First-principles data

[r2SCAN+rVV10] amorphous Si3N4 terminated with 4.3 F and 4.3 NH per nm², Al atom (bonded to 3 Cl, and to N of the surface) of intact adsorbed AlCl3, surface coverage 0.86 nm⁻² (remark: one small patch, and a learned potential made the glass; the surface is metastable, as it has a lower form): shortest bond length Al-Cl = 2.10 Å, longest bond length Al-Cl = 2.14 Å, bond length Al-N (to the surface) = 1.95 Å, height above the adsorbate-free surface's top heavy atom = 1.0 Å